Computed values

transition-state theory on r2SCAN+rVV10 run on methylated amorphous SiO2 (a model of SiOCH), with 2.8 Si-CH3 and 1.4 OH per nm², reaction RuCpEt(CO)2 → Ru(C5H5)Et(CO)* + CO (RuCpEt(CO)2 = dicarbonyl(cyclopentadienyl)(ethyl)ruthenium) at a full inhibitor layer of bis(dimethylamino)dimethylsilane (bound by SiMe2(NMe2)2 + H* → SiC4H12N* + C2H7N; 0.7 per nm²), 1.45 nm² cell, gas at 10 Pa (remark: not checked against measurements; from a constrained structure, not a true saddle; one patch of a glass that a learned potential made; the slab may have a lower form; with estimated vibrations) finished: log₁₀ of the net reaction rate per surface site (s⁻¹) at 150 °C, side reactions ignored = -29.3, log₁₀ of the net reaction rate per surface site (s⁻¹) at 250 °C, side reactions ignored = -24.0, log₁₀ of the net reaction rate per surface site (s⁻¹) at 350 °C, side reactions ignored = -20.4